DFT results

transition-state theory on optB88-vdW//r2SCAN+rVV10 predicts that the reaction O-H* + HfCl4 → O-HfCl3* + HCl at a full inhibitor layer of butanethiol (bound by BuSH + NH2* → C4H9S* + NH3; 3.8 per nm²) on aminated monoclinic HfO2(001), with 3.8 bridging NH2 and 3.8 bridging OH per nm² (1.06 nm² cell, gas at 10 Pa) (remark: not checked against measurements; from a constrained structure, not a true saddle; other bonds change too; the slab has a lower form; the top is only an upper limit; the top may be a constrained point on the way into the layer; with estimated vibrations) has a log₁₀ of the net reaction rate per surface site (s⁻¹) at 150 °C, side reactions ignored of -3.9, a log₁₀ of the net reaction rate per surface site (s⁻¹) at 250 °C, side reactions ignored of -3.4 and a log₁₀ of the net reaction rate per surface site (s⁻¹) at 350 °C, side reactions ignored of -2.9.